Simulation summary

At the r²SCAN+rVV10 level, Ga and In on each other's sites in InGa3As4 [P-43m] (charge: 0) shows an energy to exchange two nearby atoms of -0.12 eV. According to r²SCAN, the (Au_Sn + Sn_Au) defect complex in HoAuSn [F-43m] (charge: 0) has an energy to exchange two nearby atoms of 2.96 eV. According to r²SCAN, the (Li_Zn + Zn_Li) defect complex in Li2ZnBr4 [Pnma] (charge: 0) has an energy to exchange two nearby atoms of 0.60 eV. According to r²SCAN+rVV10, the (Bi_Se + Se_Bi) defect complex in Bi8Se3 [R-3m] (charge: 0) has an energy to exchange two nearby atoms of 0.35 eV. According to r²SCAN, the (Cr_Ta + Ta_Cr) defect complex in Ta2Cr2C3 [C2/m] (charge: 0) has an energy to exchange two nearby atoms of 1.22 eV. According to r²SCAN, the (Al_Ni + Ni_Al) defect complex in BaNi2Al9 [P6/mmm] (charge: 0) has an energy to exchange two nearby atoms of 2.57 eV. According to r²SCAN, the (Al_Ga + Ga_Al) defect complex in Mn4GaAl [P-1] (charge: 0) has an energy to exchange two nearby atoms of 0.01 eV. At the r²SCAN level, the (Ca_Ni + Ni_Ca) defect complex in CaNi3 [R-3m] (charge: 0) shows an energy to exchange two nearby atoms of 2.50 eV. At the r²SCAN+rVV10 level, the (Cd_Hg + Hg_Cd) defect complex in Hg2CdS3 [Cc] (charge: 0) shows an energy to exchange two nearby atoms of -0.01 eV. According to r²SCAN+rVV10, the (Mg_Te + Te_Mg) defect complex in Mg5TeSe4 [I-4m2] (charge: 0) (remark: ends as another defect, in which an exchanged atom lies far from the site that it was given) has an energy to exchange two nearby atoms of 5.22 eV. At the r²SCAN level, the (La_Si + Si_La) defect complex in H-type La2Si2O7 [P-1] (charge: 0) (remark: ends as another defect, in which an exchanged atom lies far from the site that it was given) shows an energy to exchange two nearby atoms of 4.89 eV. According to r²SCAN+U, the (La_Ni + Ni_La) defect complex in La4Ni3O10 [Cmce] (charge: 0) has an energy to exchange two nearby atoms of 4.73 eV. According to r²SCAN, the (Mg_Sn + Sn_Mg) defect complex in dolomite-type MgSn(BO3)2 (charge: 0) has an energy to exchange two nearby atoms of 1.79 eV. At the r²SCAN+rVV10 level, the (Bi_Se + Se_Bi) defect complex in laitakarite (Bi4Se3) (charge: 0) shows an energy to exchange two nearby atoms of 0.05 eV. At the r²SCAN level, the (Li_Ta + Ta_Li) defect complex in ferroelectric LiTaO3 (charge: 0) shows an energy to exchange two nearby atoms of 2.20 eV. At the r²SCAN level, the (Mg_Sn + Sn_Mg) defect complex in Mg6SnO8 [Fm-3m] (charge: 0) shows an energy to exchange two nearby atoms of 1.22 eV. According to r²SCAN, the (Sr_Ta + Ta_Sr) defect complex in SrTa4O11 [P6_322] (charge: 0) has an energy to exchange two nearby atoms of 4.56 eV. At the r²SCAN+rVV10 level, the (Sb_Te + Te_Sb) defect complex in Ga4SnSb2Te [I-42m] (charge: 0) shows an energy to exchange two nearby atoms of 0.14 eV. At the r²SCAN level, the (S_Se + Se_S) defect complex in Zn2SeS [P-4m2] (charge: 0) shows an energy to exchange two nearby atoms of -0.03 eV. At the r²SCAN level, the (Si_Ta + Ta_Si) defect complex in α-Ta5Si3 (charge: 0) shows an energy to exchange two nearby atoms of 3.65 eV. At the r²SCAN+U level, C and O on each other's sites in CoCO3 [R-3c] (charge: 0) (remark: ends as another defect, in which an exchanged atom lies far from the site that it was given) shows an energy to exchange two nearby atoms of 11.13 eV. At the r²SCAN level, Si and Zr on each other's sites in BaZrSi3O9 [P-6c2] (charge: 0) shows an energy to exchange two nearby atoms of 3.03 eV. At the r²SCAN+rVV10 level, Ge and Te on each other's sites in Sc4GeTe4 [C2/m] (charge: 0) shows an energy to exchange two nearby atoms of 1.11 eV. According to r²SCAN+rVV10, the (P_S + S_P) defect complex in AuPS4 [P-1] (charge: 0) has an energy to exchange two nearby atoms of 3.58 eV.